Sc3AuC in Pm-3m, no. 221 / r²SCAN / CIELAB lightness L*: 72 / CIELAB a*: -4 / CIE b*: -3 / chroma C*: 4
InGe6Se8 in R-3, no. 148 / r2SCAN+rVV10 / imaginary part of the dielectric constant due to interband transitions at 3 eV: 11 / imaginary part of the dielectric constant due to interband transitions at 5 eV: 11
ZrTa2Ir2Ga2 in R-3m / r²SCAN / electric field gradient V_zz at Zr: -6.82 ×10²¹ V/m² / (V_xx − V_yy)/V_zz at the Zr site: 0.00 / magnitude of e²qQ/h at the Zr site: 29.0 MHz / highest-frequency Zr NQR line: 8.71 MHz / electric field gradient V_zz at Ta: -8.59 ×10²¹ V/m² / (V_xx − V_yy)/V_zz at the Ta site: 0.00
Na6Sn2Se7 in C2/c, no. 15 / r2SCAN+rVV10 shifted to the HSE06 gap / refractive index at 589 nm at 47° to the c axis: 2.34 / refractive index along the b axis at 589 nm: 2.44 / refractive index for 589 nm light polarised at an angle of 32° to the a-axis: 2.50
Rb2TcI6 in Fm-3m, no. 225 / r2SCAN+rVV10 / energy above the convex hull: 0.0 meV atom⁻¹ / cohesive energy (E_coh): 2.82 eV atom⁻¹ / ρ: 4.80 g/cm³ / formation energy with SOC: -0.920 eV atom⁻¹
RaSr3Mn4O12 in P-6m2 / r2SCAN + SOC / anisotropy constant K: -0.19 MJ/m³ / anisotropy energy E_ani: -0.071 meV per magnetic atom
Ba4YRe2O12 in R-3m, no. 166 / r²SCAN / Re local moment: 0.21 Bohr magnetons
Y4RuIn in F-43m / r²SCAN / mean Y Bader volume: 21.1 Å3 / mean Ru Bader volume: 36.8 Å3 / mean In Bader volume: 36.9 Å3